Q: What does HISS give for the ordered InP0.25As0.75 (100) surface (No. 31) (4.3 Å film)?
A: The calculated band-gap energy is 2.43 eV.

Task: estimate the r2SCAN+SOC result for Cu at the Rh position in L12 TiRh3 (8.33% Cu).
Answer: electronic DOS in a window of about ±0.4 eV centered on the Fermi energy 0.795 states/eV per atom

Task: estimate the r2SCAN result for Pt2PdCu3 (P4/mmm).
Answer: volume per atom 13.4 Å³ per atom

Q: What does r2SCAN give for C14 Laves phase ZrRe2?
A: The volume per atom is 17.3 Å³ per atom.

Task: estimate the r2SCAN result for AgSnZnMnSe4 (No. 5).
Answer: net spin moment 0.50 Bohr magnetons per atom

Q: What does r2SCAN give for MnRu5Ga4 (P4/mmm)?
A: The heat of formation is -0.31 eV/atom.

Task: estimate the MS1 result for an atomically thin sheet of 2×2×2 charge-density-wave TiSe2 (1 layer).
Answer: ionization energy 5.37 eV

Q: What does r2SCAN+SOC give for the Pd4Au2Cu5 (100) surface (No. 12) (6.4 Å film)?
A: The surface energy σ is 1.69 J m⁻².

Task: estimate the r2SCAN result for Sb at the P position in ordered ScP0.5As0.5 (No. 166) (1 in 13).
Answer: electronic DOS in a window of about ±0.4 eV centered on the Fermi energy 0.128 states/eV per atom

Task: estimate the PBEsol result for a neutral As-on-Mg antisite (12-fold site) in MgPd4As2 (No. 1) (28-atom cell, from the pure elements).
Answer: energy of formation 1.09 eV

Task: estimate the HSE06 result for the (100) surface of Sr2CuGe2O7 (P-421m) (4.1 Å film).
Answer: highest spin moment of any atom 0.714 μB

Task: estimate the PBEsol result for a neutral C-on-Si antisite in Ge3SiC (No. 12) (30-atom cell).
Answer: electronic DOS in a window of about ±0.4 eV centered on the Fermi energy 0.109 states/eV per atom

Task: estimate the HSEsol result for the Ta4CoP (101) surface (No. 124) (7.7 Å film).
Answer: calculated band-gap energy 0.00 eV

Q: What does vdW-DF give for the SrPdAgAs2 (100) surface (No. 129) (4.4 Å film) (remark: doubtful: it includes the strain energy of another functional's geometry)?
A: The surface energy σ is 0.73 J m⁻².

Task: estimate the AM05 result for a neutral Ge-on-V antisite (site 1 of 4) in V6WGe (Amm2) (32-atom cell).
Answer: electronic DOS in a window of about ±0.4 eV centered on the Fermi energy 0.870 states/eV per atom

Task: estimate the r2SCAN result for MnNi2Zn (No. 225).
Answer: volume per atom 11.9 Å³ per atom

Q: What does LDA give for a neutral Fe vacancy (6-fold site) in MgCr3Fe2O8 (R3m) (28-atom cell, from the pure elements) (remark: doubtful: it includes the strain energy of another functional's geometry)?
A: The energy of formation is 0.83 eV.

Q: What does r2SCAN give for a neutral Sr monovacancy in Sr2CoNbO6 (No. 225) (40-atom cell) (remark: doubtful)?
A: The net spin magnetization integrated over the cell is 18 μB.

Q: What does r2SCAN+D3(BJ)-ATM give for Sr2PoS (No. 123)?
A: The volume per atom is 33.8 Å³ per atom.

Q: What does PET-OMat-S (machine-learned potential) give for CaLaCo4As4 (No. 123)?
A: The Hill shear modulus is 43.09 GPa, the aggregate Young's modulus Y (VRH) is 110.8 GPa, the c11 is 177.8 GPa, the c12 is 43.90 GPa, the c13 is 68.31 GPa and the c33 is 89.91 GPa.

Task: estimate the LDA result for a neutral Sn vacancy in HfSn2SiO8 (Immm) (24-atom cell).
Answer: calculated largest Eg near the Fermi energy 1.646 eV and calculated HOMO-LUMO gap 0.000 eV

Task: estimate the PBEsol+DMFT result for ordered TiBr2I0.5Cl0.5 (No. 6).
Answer: long-time d-shell moment in the paramagnet (maximum over sites) 0.570 μB, max. d-shell μ_inst 1.468 μB and quasiparticle mass enhancement 1.639

Task: estimate the HSE06 result for Fe3Co2 (No. 123).
Answer: calculated band-gap energy 0.00 eV

Task: estimate the r2SCAN+rVV10 result for a sheet of HfZrSSe3 (Cm) (2 layers) (remark: doubtful).
Answer: CBM depth below vacuum 5.26 eV